Calculated properties

According to PBE0@PBE, monoclinic InGa2AlAs4 [No. 6] has a theoretical band gap of 1.61 eV.
According to DFT-HSE06, triclinic Li7Ga [No. 2] has an elastic Debye temperature of 352.5 K.
According to DFT-PBEsol, CoTiCl6 [R-3] has a reflectance at 589 nm of 22.48 %, a refractive index at 589 nm of 2.413, a refractive index at 193 nm of 1.659 and an extinction coefficient at 193 nm of 0.432.
According to DFT-PBEsol, cubic Co3BSn [No. 221] has a bulk modulus of 219 GPa.
According to HSEsol, cubic Cr4SnS8 [No. 216] (spins tetrahedral) has a theoretical smallest direct gap of 0.612 eV and a largest spin moment on one atom of 2.905 μB.
At the DFT (LDA) level, monoclinic Li2PbGeS3Se [No. 8] shows a theoretical band gap of 1.84 eV.
At the optB88-vdW level, trigonal TlNiInF6 [No. 149] shows a largest spin moment on one atom of 1.681 μB.
At the mBEEF level, tetragonal Co3CuAl4 [No. 123] shows a density of states within about 0.2 eV of the Fermi level of 0.358 states/eV per atom.
At the r2SCAN+D3(BJ) level, monoclinic In4PbGe3Te4 [No. 6] (+2.25% biaxial strain in the (001) plane, other dimensions held) shows a mean distance to the nearest neighbour of 2.712 Å, a shortest distance from Ge to its first shell of neighbours of 2.508 Å and a longest distance from Ge to its first shell of neighbours of 2.788 Å.
According to DFT-PBEsol, tetragonal Nb8Re [No. 139] has a lowest optical phonon at the zone centre (negative if imaginary) of 106.2 cm⁻¹.
At the DFT (LDA) level, Cd3Zn3S2Te4 [P3m1] (remark: doubtful: it includes the strain energy of another functional's geometry) shows a formation energy of -0.43 eV/atom.
According to HISS, HfFe2Al [Fm-3m] has a net magnetic moment of 0.25 μB/atom.